Q: What does r2SCAN+rVV10//rev-vdW-DF2 give for Ga(acac)3(s) (molecular crystal, space group P21/c, 4 formula units per primitive cell, hypothetical packing copied from the Al analogue) (remark: the same calculation in rev-vdW-DF2 missed its lab check on differences between like compounds; melting and decomposition are ignored; a very soft mode may overstate the entropy and pressure)?
A: The vapour pressure at 25 °C expressed as log₁₀(p/Pa) is -4.7, the vapour pressure at 75 °C expressed as log₁₀(p/Pa) is -1.1, the vapour pressure at 125 °C expressed as log₁₀(p/Pa) is 1.6, the vapour pressure at 175 °C expressed as log₁₀(p/Pa) is 3.7 and the solid–vapour equilibrium temperature at 1 Torr is 409 K.

Task: estimate the PBE0-D4//rev-vdW-DF2 result for solid Ga2(C4H7O3)2(Me)4 (C4H7O3 has SMILES COC(=O)C(C)[O-]) (molecular crystal, space group P21/c, 2 formula units per primitive cell) (remark: the same calculation in rev-vdW-DF2 missed its lab check on differences between like compounds; melting and decomposition are ignored; this method overstates metal-organics' vapor pressures, on average over tenfold).
Answer: vapour pressure at 25 °C expressed as log₁₀(p/Pa) -2.5, vapour pressure at 75 °C expressed as log₁₀(p/Pa) 0.6, vapour pressure at 125 °C expressed as log₁₀(p/Pa) 3.0, vapour pressure at 175 °C expressed as log₁₀(p/Pa) 4.8 and solid–vapour equilibrium temperature at 1 Torr 378 K

Task: estimate the rev-vdW-DF2 result for bulk solid Hf(BH4)4 (molecular crystal, space group P-43m, 1 formula unit per primitive cell, hypothetical packing copied from the Zr analogue) (remark: this method missed its lab check on differences between like compounds; melting and decomposition are ignored; the crystal has an imaginary mode; this functional's sublimation energies depend on the pseudopotentials).
Answer: vapour pressure at -25 °C expressed as log₁₀(p/Pa) 0.2, vapour pressure at 25 °C expressed as log₁₀(p/Pa) 2.3, vapour pressure at 75 °C expressed as log₁₀(p/Pa) 3.9 and solid–vapour equilibrium temperature at 1 Torr 292 K

Task: estimate the rev-vdW-DF2 result for solid Al(iPr-guan)3 (molecular crystal, space group P-1, 2 formula units per primitive cell, hypothetical packing copied from the In analogue) (remark: this method missed its lab check on differences between like compounds; melting and decomposition are ignored; this method overstates metal-organics' vapor pressures, on average over tenfold; this functional's sublimation energies depend on the pseudopotentials).
Answer: vapour pressure at 25 °C expressed as log₁₀(p/Pa) -8.5, vapour pressure at 200 °C expressed as log₁₀(p/Pa) 0.9, vapour pressure at 250 °C expressed as log₁₀(p/Pa) 2.5, vapour pressure at 300 °C expressed as log₁₀(p/Pa) 3.7 and solid–vapour equilibrium temperature at 1 Torr 512 K